Calculated properties

Task: estimate the r2SCAN meta-GGA result for Bi substituting for Te in Cu3TaTe4 in P-43m (1 in 16).
Answer: energy of substitution 1.92 eV

Q: What does DFT-LDA give for Cs substituting for Ba in scheelite-type BaWO4 in I41/a (1 in 4) (remark: doubtful: it includes the strain energy of another functional's geometry)?
A: The energy of substitution is 5.93 eV.

Task: estimate the r2SCAN meta-GGA result for the point defect Sb_Ni in NiSe in No. 166 (1 in every 14 substituted) (remark: doubtful: it includes the strain energy of another functional's geometry).
Answer: energy of substitution 1.47 eV

Q: What does r2SCAN meta-GGA give for the point defect S_N in MnSr3N3 in No. 176 (1 in every 12 substituted)?
A: The energy of substitution is -0.94 eV.